First-principles data

When La₅Ni₂Pd₅ in #12 is calculated with DFT-r2SCAN, the cell volume per atom is 23 Å3/atom. We ran DFT-HSE06 on KH3Se2O8 in P21/c and found that its theoretical minimum direct band gap is 5.84 eV and its theoretical band gap including spin-orbit coupling is 5.83 eV. When Ca₃Co₃(AsO₄)₄ in #14 is calculated with r²SCAN+U, the energy above the hull (EAH) is 13 meV per atom and the mass density is 4.05 g/cc. When Ge2TeSe in R-3m is calculated with r²SCAN shifted to the HSE06 gap, the long-wavelength index of refraction is 7.15, the optical dielectric constant is 51.2, the n at 589 nm is 4.24, the optical birefringence (λ → ∞) is 0.113, the birefringence Δn at 589 nm is 0.040 and the direct optical absorption onset E_onset at 1 μm⁻¹ is 0.55 eV. When Ba2CuAgSb2 in P-6m2 is calculated with DFT-HSE06, the theoretical band-gap energy is 0.4 eV. We ran DFT-r2SCAN on Ag₆InGa₁₂ in #166 and found that its cell volume per atom is 19 Å3/atom. We ran DFT-r2SCAN on Ti5CrRu4 in P4/mmm and found that its R at λ = 450 nm is 60 %, its R at λ = 550 nm is 59 %, its R at λ = 633 nm is 58 % and its R at λ = 650 nm is 57 %. We ran DFT-HSE06 on MnCo₃H₄ in #221 and found that its theoretical band-gap energy is 0.0 eV. We ran DFT-r2SCAN on Hf₃Pd₅ in #123 and found that its imaginary part of the interband dielectric function at 0.5 eV is 48, its imaginary part of the interband dielectric function at 0.75 eV is 49, its imaginary part of the interband dielectric function at 1 eV is 21, its imaginary part of the interband dielectric function at 1.25 eV is 13, its imaginary part of the interband dielectric function at 1.5 eV is 7.4 and its imaginary part of the interband dielectric function at 2 eV is 7.9. When Zr6CrSn2 in P-62m is calculated with DFT-r2SCAN, the plasma frequency ω_p is 1.95 eV, the rms Fermi velocity ⟨v_F²⟩^(1/2) is 2.16 ×10⁵ m/s, the figure of merit ρ_0λ is 29.4 ×10⁻¹⁶ Ω m², the minimum unscreened plasma frequency is 1.41 eV, the largest principal value of ω_p is 2.73 eV and the ρλ along the most favorable axis is 15.7 ×10⁻¹⁶ Ω m². When LuFe₂O₄ in #6 is calculated with r²SCAN+U, the bulk-to-shear modulus ratio is 2.26, the speed of longitudinal sound waves is 5.95 km s⁻¹, the transverse speed of sound is 3.14 km s⁻¹, the mean acoustic wave velocity is 3.51 km s⁻¹, the T_D is 468 K and the κ_min is 1.4 W m⁻¹ K⁻¹. When Gd₃NiAlS₇ in #173 is calculated with DFT-r2SCAN, the energy above the hull (EAH) is 0.0 meV per atom, the atomization energy per atom is 5.25 eV per atom and the mass density is 5.22 g/cc. We ran r²SCAN+U on NiGa(BO3)2 in P-1 and found that its maximum spin moment within an atomic sphere is 1.10 μ_B. When La₂NiPt₃Ge₄ in #115 is calculated with DFT-r2SCAN, the mean net atomic charge of La from Bader analysis is 1.64 e, the mean net atomic charge of Ni from Bader analysis is -0.21 e, the mean net atomic charge of Pt from Bader analysis is -1.23 e and the mean net atomic charge of Ge from Bader analysis is 0.15 e. We ran DFT-r2SCAN on NaLiThS₃ in #11 and found that its m_e* (DOS) is 1.3 mₑ, its effective density of states at the conduction band edge at 300 K is 3.6e+19 per cm³, its energy of the next conduction band above the lowest one is 0.25 eV, its effective mass (holes) is 1.6 mₑ, its hole DOS mass m_dh is 4.9 mₑ and its 300 K effective density of valence-band states N_V is 2.7e+20 per cm³. When Ag₃TiBr₂F₆ in #12 is calculated with DFT-r2SCAN, the F 2p electron count per atom (filled states) is 5.6 and the occupied F 2p band center relative to the Fermi level is -3.85 eV. We ran r²SCAN+rVV10 on Rb2SeI4 in I4/mmm and found that its main component V_zz of the EFG tensor at Rb is -0.47 ×10²¹ V/m², its quadrupole asymmetry parameter for rubidium is 0.00, its abs(C_Q) for Rb is 1.53 MHz, its highest nuclear quadrupole resonance frequency of rubidium is 0.765 MHz, its main component V_zz of the EFG tensor at Se is -89.7 ×10²¹ V/m² and its quadrupole asymmetry parameter for selenium is 0.00. When ZnMn₂Te₄ in #227 is calculated with r²SCAN+rVV10, the Zn 3d PDOS at E_F (states/eV/Zn atom) is 0.011, the Mn 3d PDOS at E_F (states/eV/Mn atom) is 0.23, the Te 5s PDOS at E_F (states/eV/Te atom) is 0.012 and the Te 5p PDOS at E_F (states/eV/Te atom) is 0.49. We ran DFT-r2SCAN on HfFe₂Al₅ in #139 and found that its ρλ along the worst axis is 32.4 ×10⁻¹⁶ Ω m² and its current spin polarisation P is 48 %. We ran DFT-r2SCAN on SrLa₂Fe₆Si₆ in #139 and found that its mass density is 5.56 g/cc. When Sr₂Au₂Sn in #15 is calculated with DFT-r2SCAN, the R at λ = 450 nm is 53 %, the R at λ = 550 nm is 56 %, the R at λ = 633 nm is 57 % and the R at λ = 650 nm is 58 %. We ran r²SCAN+rVV10 shifted to the HSE06 gap on C15H17N3O5 in P21 and found that its long-wavelength index of refraction is 1.67, its optical dielectric constant is 2.79, its n at 589 nm is 1.70, its optical birefringence (λ → ∞) is 0.252, its birefringence Δn at 589 nm is 0.275 and its constringence is 37. We ran DFT-r2SCAN on Ca₁₀VO₄(PO₄)₅F₂ in #6 and found that its V 3d electron count per atom (filled states) is 3.0, its vanadium 3d band centre (filled states only, valence band top at zero) is -3.02 eV, its P 3p electron count per atom (filled states) is 1.0, its phosphorus 3p band centre (filled states only, valence band top at zero) is -4.62 eV, its O 2p electron count per atom (filled states) is 5.1 and its oxygen 2p band centre (filled states only, valence band top at zero) is -2.21 eV. We ran r²SCAN shifted to the HSE06 gap on RbBeInF₄ in #11 and found that its direct optical absorption onset E_onset at 1 μm⁻¹ is 3.72 eV, its theoretical optical absorption onset relative to E_g is 0.43 eV, its direct optical absorption onset E_onset at 10 μm⁻¹ is 3.86 eV, its α_dir(589 nm) is 0.00 per μm and its maximum theoretical PV efficiency for a 0.5-micrometer-thick absorber (direct absorption only) is 0.6 %.